molybdenum disilicide in #69, manganese-for-molybdenum substitution, doped at 1 in 9, biaxially strained by +0.75% in the (110) plane | SevenNet-0 (machine-learned potential) | substitution energy E_sub: 0.82 eV
InGaN2 in P3m1, neutral Ga vacancy (site 1 of 3), 36-atom cell | DFT (PBE) (remark: doubtful: the moment doesn't fit the electron count, so bands are partly filled on this k-mesh) | net spin magnetic moment per cell: 2.75 μ_B | max. atomic spin moment ms: 0.681 μ_B
CaZn2As2 in #164, (11-20) slab, 8.4 Å thin film | DFT (PBE) | specific surface energy: 0.60 J/m^2
TiCrBr2Cl4, freestanding sheet | DFT (PBEsol) (remark: doubtful: the gap is so narrow that the bands may be crossed or inverted) | theoretical band gap: 0.05 eV
SrZn2As2 in #164, silicon-for-arsenic substitution, sublattice concentration 1/12 | DFT (PBE) (remark: doubtful) | substitution energy E_sub: 1.52 eV
CaBi2 in #63, (001) slab, 6.8 Å thin film | DFT (PBEsol) | specific surface energy: 0.71 J/m^2
monoclinic ZrO2 in P21/c, (010) surface, 7.9 Å film | DFT (PBE) | mean NN distance: 2.030 Å | slab thickness d between the centres of the outermost atoms: 6.845 Å | minimum nearest-neighbour distance: 1.935 Å
CrBr2Cl, freestanding sheet | PBE+rVV10L+U | E_vac − E_VBM: 6.90 eV